DFT results

monoclinic Ca2O6RuTl2 [#12] by HSE => calculated VBM–CBM gap 0.00 eV
rhombohedral Cl2La2Se [#166] by HSE => calculated VBM–CBM gap 0.00 eV